Computed values

1. interstitial O in amorphous InGaZnO4 of low density (5.53 g/cm³), charge -2, as an oxide ion, with O bonded to Zn at 1.87 Å, Ga at 1.90 Å, In at 2.32 Å: DFT-r2SCAN (remark: a learned potential made the glass; a lower form exists) largest harmonic vibrational wavenumber with only the defect atoms free to move 634 cm^-1, Bader charge of that O -1.29 e